First-principles data

Q: What does r2SCAN+rVV10 give for ZrNbFe4 (F-43m)?
A: The magnetic moment is 1.3 μB per atom.

Task: estimate the r2SCAN meta-GGA result for a SrGe4(0001) slab (R-3m).
Answer: surface energy 0.7 J/m²

Task: estimate the r2SCAN+rVV10 result for Ti3NbP5 (P3m1).
Answer: density 4.63 g/cm³, energy above competing phases 61 meV/atom, cohesive energy 5.45 eV/atom and states at Fermi level 0.38 per eV per atom

Task: estimate the HSE06 hybrid DFT result for Na6MgSi8 (Pa-3).
Answer: calculated least direct gap 2.34 eV